Calculated properties

According to HSE06+D3(BJ), NbWSe₃Te (P3m1) has a DOS within ~0.2 eV of EF of 0.464 states/eV per atom.
According to DD-PBE0, NaGaIn2Br6 (R-3) (on the lattice of NaGaIn2Cl6) has a computed energy gap of 2.6 eV.
At the r2SCAN level, Sc₂CS (R-3m) shows a DOS within ~0.2 eV of EF of 0.032 states/eV per atom.
At the PBEsol level, Pb2SSe (R-3m) shows an atomic volume of 27 Å³ per atom.
According to r2SCAN, La₃Bi₂Te (Immm) has an atomic volume of 36 Å³ per atom.
At the PBEsol+DMFT level, rock-salt TiC (Fm-3m) (-1% uniaxial strain along [111]) shows a largest screened d-shell local moment in the paramagnetic phase of 0.049 μ_B, a largest instantaneous d-shell magnetic moment of 1.485 μ_B and an effective mass enhancement of 1.035.
According to PBEsol, Hf2GaSb3 (P-4m2) (at 1.5 GPa) (remark: without LO-TO splitting) has a highest phonon wavenumber at q = 0 (without LO–TO splitting) of 207 cm⁻¹.
At the PET-OMat-S (machine-learned potential) level, SnSi₄C (Cm) shows an atomic volume of 19 Å³ per atom.